DFT results

When Ga-site Mg (MgGa) in indium gallium zinc oxide (ZnInGaO₄) [R3m] is calculated with DD-RSH-CAM (remark: a lower state may be missing; a further charge may be stable; this method missed its lab check), the lowest charge state that is stable is -1 e.